Computed values

r2SCAN gives the Ga_Al centre near the interface of Al2O3-capped Al0.25Ga0.75N(0001) (1.7 Å into amorphous Al2O3 from interface 1 (Ga face, (0001), of Al0.25Ga0.75N), site bonded to 5 O) (remark: one site in one model; shallow levels aren't counted) a stable charge across the gap of Al0.25Ga0.75N of 0.00 e.
harmonic transition-state theory on RPBE//rev-vdW-DF2 gives the dissociation of adsorbed SiH2I2 into adsorbed SiH2I and I on Ni/Si-terminated NiSi(111) with 6.9 preadsorbed Cl atoms per nm² (cell cross-section 1.16 nm^2) (remark: it may split as it lands; the barrier may be too low, as DFT didn't follow the whole path; the reactant is unbound in this method, so this means little) a log10 of the forward rate constant in s⁻¹ (200 °C) of -8.7, a log10 of the forward rate constant in s⁻¹ (300 °C) of -5.0 and a log10 of the forward rate constant in s⁻¹ (400 °C) of -2.4.
RPBE on r²SCAN geometries predicts that an Be atom dissolved interstitially in amorphous TaB2 (largest interstitial voids as initial sites, relaxed, arithmetic mean over sites) (remark: not checked against measurements; a learned potential made the glass) has a solution energy (against bulk Be) of -0.09 eV.
r2SCAN predicts that an O atom (bonded to 1 Ga and 2 Zn; 3.71 Å from the defect) at interstitial H (charge -1; as a hydroxyl; nearest metals Ga at 2.4 Å, Zn at 2.7 Å, Ga at 2.8 Å, Ga at 3.0 Å and Ga at 3.0 Å) in amorphous Ga-Zn mixed oxide with a molar Ga-to-Zn ratio of 2:1 (remark: such values missed their lab check; a learned potential made the glass; metals trap two of the electrons) has a quadrupole coupling C_Q of ¹⁷O of 3.84 MHz and a field-gradient asymmetry η of 0.75.
HSE06 predicts that O_i in a-Ga-Zn-O (Ga:Zn = 1:5) (remark: a learned potential made the glass; not checked against measurements; it may sooner change its charge at some sites; a lower hop is often missed) has a standard deviation over sites of the lowest single-hop barrier (charge -2, the spare oxide ion moves on) of 0.27 eV.
HSE06 gives Mo on Sn's site in rutile SnO2 [P42/mnm] (charge 0, spin 1, about C2h symmetry, nucleus: Sn with 6 O at 2.06 to 2.07 Å, 3.72 Å from the atom with the most spin, mean of 2 alike) (remark: the isotropic part lacks core polarization) an isotropic ¹¹⁹Sn hyperfine coupling a of -84.0 MHz and an axial ¹¹⁹Sn hyperfine coupling b (A∥ = a + 2b) of -2.29 MHz.
PBE0-D3(BJ)/SMD//B3LYP-D4 predicts that the aqueous cleavage of the Si-O bond of SiF-O at a corner of the cube Si8O12, whose other corners bear H (a cluster model of SiO2) by acid hydrolysis with H3O⁺ (3 additional explicit water molecules, 1 M etchant, associative mechanism) (remark: this method missed its lab check; the change with temperature is unreliable; probably too high, as the hydronium must stay beside the bond) has a log10 of the Eyring rate per bond in s⁻¹ (80 °C, 1 mol/L of etchant) of -4.7 and a log10 of the Eyring rate per bond in s⁻¹ (160 °C, 1 mol/L of etchant) of -3.4.
PBEsol on HSE06 geometries predicts that an In vacancy with added 2 H (charge -1; 2.0 Å into the amorphous In3GaZn2O8 from the interface; nearest its centre are H at 1.2 Å, H at 1.3 Å and O at 1.9 Å) in a stack of all-amorphous Al2O3-on-In3GaZn2O8 stack (remark: atoms' shifts narrowly missed their lab check; one small model of the interface) has an initial-state In 3d binding-energy shift caused by the defect (one atom 3.0 Å from the defect's centre) of -0.24 eV, an initial-state In 3d binding-energy shift caused by the defect (one atom 3.1 Å from the defect's centre) of -0.41 eV, an initial-state In 3d binding-energy shift caused by the defect (one atom 3.3 Å from the defect's centre) of -0.03 eV, an initial-state Al 2p binding-energy shift caused by the defect (one atom 3.4 Å from the defect's centre) of -0.09 eV, an initial-state In 3d binding-energy shift caused by the defect (one atom 3.5 Å from the defect's centre) of -0.42 eV and an initial-state Zn 2p binding-energy shift caused by the defect (one atom 3.5 Å from the defect's centre, the lower in value of 2 sorts there) of -0.26 eV.